Calculated properties

We ran r2SCAN meta-GGA on the Nb-Au-Zn compound Nb3AuZn in #107 and found that its ΔEf is -0.13 eV atom⁻¹.
We ran HSE06 hybrid DFT on Ag2Se in Pnma and found that its magnetic moment per atom is 0.00 μB per atom.
When a (103) slab of Mn-Ga-Al compound Mn3Ga2Al in #123 is calculated with r2SCAN meta-GGA, the γ_surf is 1.29 J m-2.
When CaAl2P2 in P63/mmc is calculated with G0W0@r2SCAN, the calculated G0W0+SOC direct band gap is 2.73 eV and the calculated direct QP gap minus fundamental QP gap (G_0W_0, SOC included) is 1.50 eV.